Calculated properties

Formula  Space group  System  Method  Remark  Result
monoclinic Ag2HgGeSe3Te  Cm, #8  -  DFT-HSE06  -  theoretical direct band gap 0.465 eV; mh* (harmonic average over directions) 0.174 m0
tetragonal KGaTe2  I4/mcm, #140  -  DFT-r2SCAN  -  E_form -0.85 eV atom⁻¹
hexagonal NbRuZn  P63/mmc, #194  -  DFT-PBEsol  -  mean atomic volume 14.7 Å³/atom
tetragonal Cu2TlInSe4  I-4, #82  -  DFT-HSE06  doubtful: it includes the strain energy of another functional's geometry  energy of mixing ΔE_mix (reference states: CuInSe2 and CuTlSe2, both in space group I-42d) 1.607 meV per atom
hexagonal Hf4ZnSnN2  P-6m2, #187  -  vdW-DF3-opt2  -  mean atomic volume 16.0 Å³/atom
hexagonal Sc2CAs  P63/mmc, #194  -  SevenNet-l3i5 (machine-learned potential)  without LO-TO splitting  highest optical phonon frequency at Γ 604 cm-1
RbCd4P2As  P4/mmm  -  MS1  -  E_form -0.19 eV atom⁻¹
C49 ZrSi2  -  -1% equibiaxial strain in (001)  PET-OMat-S (machine-learned potential)  -  softest optical mode frequency at q = 0 (negative if unstable) 157.3 cm-1
Lu2Ga  I4/mmm  -  DFT-PBEsol  -  density of states within about 0.2 eV of the Fermi energy 0.714 states/eV per atom; average vF 3.330 10⁵ m/s; shear modulus (VRH average) 45.27 GPa; Young's modulus (Voigt–Reuss–Hill average) 110.4 GPa; single-crystal elastic constant C11 117.3 GPa; single-crystal elastic constant C12 27.56 GPa
TiCrRu5Ir  Amm2  -  DFT-PBEsol  -  mean atomic volume 13.4 Å³/atom
rhombohedral Cd2Mg4S5Se  R3m, #160  -  DFT-PBEsol  -  mean atomic volume 23.8 Å³/atom
AgPbBr3  Pm  +1.2% biaxial strain in the (001) plane  DFT-r2SCAN  -  softest optical mode frequency at q = 0 (negative if unstable) 12.68 cm-1; ε∞ (isotropic average) 4.058; isotropically averaged refractive index n(λ → ∞) 2.014
tetragonal RbNaTe  P4/nmm, #129  -  PET-OMat-S (machine-learned potential)  -  E_form -1.01 eV atom⁻¹
tetragonal Hf2TaAl  P4/mmm, #123  -  SCAN  -  density of states within about 0.2 eV of the Fermi energy 1.026 states/eV per atom; average vF 3.044 10⁵ m/s
NaGaTe2  P-4m2  -  DFT-HSE06  -  mass per unit volume 4.211 g/cm³; mean nearest-neighbour distance 2.750 Å; a-axis lattice constant 4.287 Å; unit-cell edge length c 7.465 Å; mean bond length between the Ga site and its 4 nearest neighbours 2.648 Å
tetragonal Sc3TiIr4  P4/mmm, #123  -  PBEsol+DMFT  -  highest long-lived on-site d-electron moment in the paramagnetic (PM) phase 0.111 μB; largest instantaneous d-shell magnetic moment 1.540 μB; quasiparticle mass renormalization 1.038